Calculated properties

Ga2GeTe (I-42d) was studied in Boltzmann equation in r2SCAN+rVV10, where its fractional contribution of intermode tunnelling to κph at room temperature from the phonon Boltzmann equation in r2SCAN equals 1.00 %, its max/min LTC anisotropy at room temperature (DFT-r2SCAN + BTE) equals 1.16, its smallest eigenvalue of the κL tensor at room temperature (r2SCAN-BTE) equals 9.56 W/mK, its r2SCAN Boltzmann-equation mean phonon linewidth relative to frequency at room temperature equals 0.90 % and its directionally averaged lattice thermal conductivity κL at room temperature from the r2SCAN phonon BTE equals 10.55 W/mK.